Computed values

Formula  Case  Method  Remark  Result
low-cristobalite SiO2(101) with 4.9 single silanol groups per square nanometre  reaction O-SiMe2(NMe2)* + H → O-SiMe(NMe2)* + CH4 (ligand's removal by a hydrogen atom; following O-H* + SiMe2(NMe2)2 → O-SiMe2(NMe2)* + HNMe2; the grafted Si is bonded to one O of the surface), cell cross-section 1.63 nm² parallel to the surface  rev-vdW-DF2//r²SCAN+rVV10  not checked against measurements  ΔE‡ (from the adsorbed state) 0.96 eV; transition state energy with respect to the isolated reactants 0.91 eV; reverse barrier height with respect to the products in their adsorbed state 1.85 eV; max(E_j − E_i) over all states i and later states j of the reaction path, including the desorbed state 0.96 eV
non-crystalline SiCN hydrogenated to 21 at.% H (cell formula Si46N32C26H28)  reaction Si-C + H2O → Si-OH + H-C of one molecule with one Si-C bond, lowest located in a site search for this bond type  r²SCAN+rVV10  this method missed its lab check on reaction energies; the glass is a bond-switching model; this glass's gap and easiest reactions may be those of defects  reaction energy relative to the gas-phase molecule and the pristine glass (negative = exothermic) -1.85 eV
gas-phase reaction cyclo[C(CH2CH3)(SiI3)CHCHCHCH] → EtCp + SiI3  -  a collision-limit estimate on ωB97M(2)//PBE0-D3(BJ) with Lindemann falloff  not checked against measurements  log10(k_max / s⁻¹) at 300 °C in 100 Pa N2, with k_max an upper bound on the rate constant -5.0
[Fe(NH2OH)(OH)(H2O)4]⁺ in aqueous solution  octahedral, quintet, ligand bound by 1 amine N, protonated at O on N; ligand, in any protonation state: hydroxylamine  ωB97M-V/SMD//B3LYP-D4 with no outer waters  -  Fe charge in Knizia's intrinsic atomic orbital scheme 1.40 e; total IAO charge on coordinated NH2OH -0.02 e; average net charge per water ligand from IAO population analysis 0.08 e; intrinsic atomic orbital (IAO) charge of the hydroxo ligand -0.69 e; most positive IAO partial charge among the hydrogen atoms 0.431 e; integrated spin density on Fe 3.76
oxygen vacancy near the a-Al2O3/a-InGa3Zn2O8 interface  interface 2, depth 3.9 Å into a-InGa3Zn2O8, CN(Ga) = 2, CN(Zn) = 1, Fermi energy at the a-InGa3Zn2O8 VBM, molecular O2 as reference  r2SCAN meta-GGA  one site in one model; not checked against measurements  ΔE_f, charge state +1 2.86 eV; ΔE_f, charge state 0 3.91 eV
tetragonal (P42/nmc) Hf0.5Zr0.5O2 with La on 6.25% of the cation sites and Ta on 6.25% of the cation sites  clamped to the polar phase's (001) plane at 0% biaxial strain, in its own lowest orientation, one quasi-random Hf14Zr14La2Ta2O64 cell  r2SCAN meta-GGA  not checked against measurements; the tetragonal cell is distorted, and is tetragonal only on average; the atoms moved further after the cell was relaxed, which leaves some stress  shortest lattice parameter of the pseudocubic cell 5.089 Å; intermediate pseudocubic lattice parameter 5.126 Å; max(a_pc, b_pc, c_pc) 5.291 Å
NH2 adsorbed on the Mo(110) surface precovered with 8.9 × 10^14 Cl atoms/cm²  1.12 nm² of surface per periodic cell  optB88-vdW//rev-vdW-DF2  the same calculation in rev-vdW-DF2 missed its lab check on clean surfaces  E_f (vs. NH3(g), H2(g)) -0.18 eV; E_ads − E_ads(clean surface), positive if weaker 1.09 eV
2×1-reconstructed Si(100) slab with both atoms of every dimer singly F-terminated  Cl atom (bonded to Si of the surface) of reacted BCl3 (split into BCl2F (with F from the slab, with no bond to the surface) and Cl (on Si)), surface coverage 0.85 nm⁻²  PBEsol ΔSCF on r²SCAN+rVV10 geometries  not checked against measurements; other products may be lower  ΔBE(Cl 2p3/2) vs. Cl bonded to B in BCl3(g) -1.77 eV